Formula & Space group & System & Functional & Remark & Result \\
\hline
gas-phase reaction Si(NMe2)3(NEt2) → Si(NMe2)3 + NEt2 & - & - & PBE0-D3(BJ) & - & R(Si-N_LG) in the reactant, LG = leaving group 1.725 angstrom; Wiberg-Mayer bond order to the leaving group (total) 0.82; reciprocal of the compliance constant of the bond that breaks 406 N/m; Bader charge of the leaving ligand in the reactant -0.78 e; electronic bond dissociation energy without fragment relaxation 426 kJ mol⁻¹ \\
OH-terminated amorphous SiO2 (4.1 OH nm⁻²) & - & Hf atom (in a molecule with no bond to the surface; bonded to 2 Cl and 10 C) of intact adsorbed HfCp2Cl2, adsorption density 0.69 nm⁻² & PBEsol ΔSCF on r2SCAN+rVV10 geometries & its lab check passed, but had no case like this; one small patch, and a learned potential made the glass; the surface is metastable, as it has a lower form; its calibration, in a metal, may not carry over; less sure for a transition metal in a compound & Hf 4f7/2 XPS peak position on a binding-energy scale zeroed at the adsorbate-free surface's vacuum level and calibrated with one measured line 21.67 eV \\
Ir3Ta & Pm-3m, #221 & APB on (111), R = 1/2[1-10] & r2SCAN meta-GGA & this method missed its lab check & fault energy per unit area 803 mJ/m² \\
gas-phase reaction Si(NMe2)3(NEt2) → SiH(NMe2)3 + EtN=CHMe & - & - & ωB97M-V//PBE0-D3(BJ) & not checked against measurements & ΔH‡_298K for a single step 310.1 kJ mol⁻¹; ΔG‡ (298 K, 1 bar), one step 315 kJ mol⁻¹; ΔG‡ (500 K, 1 bar), one step 317 kJ mol⁻¹; ΔG‡ (700 K, 1 bar), one step 319 kJ mol⁻¹ \\
a free-standing (100) film of 3 cation layers cut from β (C2/m) Ga2O3 & - & indexed on a 12.2 × 3.0 × 5.8 Å cell, bare & r2SCAN+rVV10 & not checked against measurements & layer-averaged bond length for cation layer 1 (layer 1 at the face with the higher vacuum level) 1.914 angstrom; layer-averaged bond length for cation layer 2 (layer 1 at the face with the higher vacuum level) 1.928 angstrom; layer-averaged bond length for cation layer 3 (layer 1 at the face with the higher vacuum level) 1.922 angstrom \\
amorphous Si3N4 film surface with NH2 and NH site densities of 4.3 and 4.3 nm⁻², respectively & - & RuO4 adsorbed on a full inhibitor layer of acetylacetone (enol) (bound by Hacac + NH2* → C5H7O2* + NH3; 3.4 per nm²), surface cell area 1.16 nm² & transition-state theory on rev-vdW-DF2//r2SCAN+rVV10 & not checked against measurements; one patch of a glass that a learned potential made; the slab has a lower form; with estimated vibrations & Arrhenius activation energy of molecular desorption at 250 °C 0.29 eV; log10(k_des/s⁻¹) for molecular desorption at 150 °C 11.9; log10(k_des/s⁻¹) for molecular desorption at 250 °C 12.6; log10(k_des/s⁻¹) for molecular desorption at 350 °C 13.1 \\
Ti-terminated L10 TiAl(110) with a flat, clean surface & - & primitive surface cell & LAK + Boltzmann transport & the same calculation in r2SCAN missed its lab check on pure metals; a lower electronic state was found but not used & degree of diffuse electron scattering, 1 - p (0 when purely specular) 0.075; current-direction-averaged slope of film resistivity versus inverse thickness per surface, thick-film limit 1.24 μΩ cm nm; one surface's contribution to (ρ − ρ_0)d in a thick film with current along [1-10] 1.46 μΩ cm nm; one surface's contribution to (ρ − ρ_0)d in a thick film with current along [001] 1.01 μΩ cm nm; non-specularity 1 − p of electron scattering, unrelaxed geometry (0 if specular) 0.088; (ρ − ρ_bulk)·d per surface of a thick film in the fully diffuse limit 16.39 μΩ cm nm \\
bixbyite In2O3 & Ia-3 & interstitial H next to interstitial O, charge +1, atom: O with 1 H at 1.03 Å, 4 In at 2.23 to 2.41 Å and 1 O at 2.42 Å, 1.0 Å from the defect & HSE06 ΔSCF on r2SCAN geometries & such values missed their lab check & ΔBE(O 1s) vs. defect-free bulk 1.81 eV \\
Ga dangling bond back-bonded to three N atoms near the Al2SiO5/GaN(0001) interface & - & 0.8 Å into the GaN from its (0001) gallium-face interface with Al2SiO5 (interface 1) & r2SCAN meta-GGA & one site in one model; shallow levels aren't counted & lowest-energy charge state with the Fermi level at the GaN valence band edge 1 e; most stable defect charge when the Fermi energy is at the bottom of the GaN conduction band 0.00 e \\
surface-hydroxylated (-111)-oriented monoclinic HfO2 carrying 2.3 terminally bound and 2.3 bridged OH per nm² & - & reaction O-H* + HfCl4 → O-HfCl3* + HCl, surface cell area 1.31 nm², p = 10 Pa & transition-state theory on rev-vdW-DF2//r2SCAN+rVV10 & this method missed its lab check on sticking probabilities; the saddle may be that of another motion; with estimated vibrations & log10 of the net rate per site in s⁻¹ at 150 °C, ignoring competing reactions 4.0; log10 of the net rate per site in s⁻¹ at 250 °C, ignoring competing reactions 4.1; log10 of the net rate per site in s⁻¹ at 350 °C, ignoring competing reactions 4.1; log10 of the net rate per site in s⁻¹ at 450 °C, ignoring competing reactions 4.0 \\
am-InGaZnO4 & - & Zn atom (bonded to 4 O; 3.15 Å from the defect) at an O vacancy (charge 0; the missing O was bonded to 1 In, 1 Ga and 1 Zn; nearest metals Ga at 1.7 Å, Zn at 1.8 Å, In at 2.4 Å, Zn at 3.2 Å and In at 3.4 Å) & r2SCAN meta-GGA & not checked against measurements; a learned potential made the glass; with the core hole its sign may differ & initial-state zinc 1s core-electron binding energy minus its mean value in the film without defects -0.04 eV; change in the atom's initial-state Zn 1s binding energy on introducing the defect 0.00 eV \\
the reaction SiHBr2* → SiHBr* + Br* on Si-terminated C49-TiSi2(021) (axes a < c < b) & - & - & harmonic transition-state theory on r2SCAN+rVV10//rev-vdW-DF2 & the same calculation in rev-vdW-DF2 missed its lab check on barriers; the surface itself rearranges; no saddle, as the path falls straight to the products & log10(k_1/s⁻¹), forward step, T = 200 °C 10.4; log10(k_1/s⁻¹), forward step, T = 300 °C 10.7; log10(k_1/s⁻¹), forward step, T = 400 °C 11.0; log10 of the reverse rate constant in s⁻¹ at 300 °C, per site at unit coverages 4.5 \\